Computed values

[DFT-r2SCAN] thorium rhodium silicide (ThRh₄Si₆) (P-6m2): E_f = -0.69 eV/atom
[r2SCAN+rVV10] KSrBi intermetallic (P4/nmm) (remark: without LO-TO splitting): highest phonon wavenumber at q = 0 (without LO–TO splitting) = 136 cm⁻¹
[DFT-r2SCAN] LaMgZn₂ intermetallic (Fm-3m): magnetic moment per atom = 0.00 μB per atom
[a calculation of effective masses (r2SCAN on HSE06's structure, without spin-orbit coupling)] Th₂Sn₂N₂S₃ (R-3m): hole effective mass in the lightest direction = 0.38 m_0, mh* along the heaviest direction = 0.38 m_0, splitting between the top two valence bands at the VBM = 1.89 eV, closest approach in energy of the next band to the lowest conduction band in the vicinity of the CBM = 0.37 eV, minimum energy spacing between the highest and second-highest valence bands near the band edge = 1.54 eV
[G0W0@r2SCAN] LiBa2AgO4 (I4/mmm): calculated direct–fundamental quasiparticle gap difference (G₀W₀, electron–hole interaction neglected) = 0.13 eV
[DFT-r2SCAN] calcium vanadium oxide (Ca₂V₂O₇) (C2/m): volume = 14.7 Å³/atom
[GW (G0W0@r2SCAN)] RhBO₃ (C2/c): calculated band gap Eg = 2.53 eV
[DFT-PBEsol] Pd₄CuAl₃ intermetallic (Im-3m), wavelength: 633, thickness: 10: minimum plasma energy over polarizations = 6.29 eV, optical reflectance for 633 nm light = 64 %, localized surface plasmon resonance quality factor −ε1/ε2 at 633 nm = 1.02, L* = 77, a* (+ red, − green) = 4, CIELAB b* = 19